Calculated properties

trigonal Lu3Ni25 (space group P3m1, No. 156) by r²SCAN => bulk modulus B0 175 GPa
trigonal Co2NiBe3 (space group P-3m1, No. 164) by r²SCAN => bulk modulus B0 196 GPa
hexagonal Ti6Sn3C4 (space group P-6m2, No. 187) by r²SCAN => bulk modulus B0 147 GPa
LiNbSeS (space group P63mc) by r2SCAN+rVV10 => bulk modulus B0 81 GPa
orthorhombic YbNiInGa (space group Pnma, No. 62) by r²SCAN => bulk modulus B0 77 GPa
cubic Y2Pd2O7 (space group Fd-3m, No. 227) by r2SCAN+rVV10 => bulk modulus B0 205 GPa
La3RuPt2In3 (space group P-6) by r²SCAN => bulk modulus B0 93 GPa
tetragonal LuScTi4Ni8Pd10 (space group P4/mmm, No. 123) by r²SCAN => bulk modulus B0 183 GPa
monoclinic La2Mo3O12 (lanthanum(III) molybdate) (space group C2/c, No. 15) by r2SCAN+U => bulk modulus B0 59 GPa
tetragonal SmBe2Si2 (space group I4/mmm, No. 139) by r²SCAN => bulk modulus B0 100 GPa
tetragonal Ni8Si (space group I4/mmm, No. 139) by r²SCAN => bulk modulus B0 224 GPa
orthorhombic Ba2InSb2F (space group P2_12_12_1, No. 19) by r2SCAN+rVV10 => bulk modulus B0 38 GPa
orthorhombic LaF3 (lanthanum fluoride) (space group Pnma, No. 62) by r²SCAN => bulk modulus B0 99 GPa; vs measured: LaF3 (tysonite, P-3c1): bulk modulus 104.9 GPa
monoclinic Cu3VO4 (copper(I) vanadate) (space group C2/c, No. 15) by r2SCAN+U => bulk modulus B0 82 GPa
cubic LaPb7 (space group Fm-3m, No. 225) by r²SCAN => bulk modulus B0 47 GPa
FeB-type hafnium monosilicide by r²SCAN => bulk modulus B0 159 GPa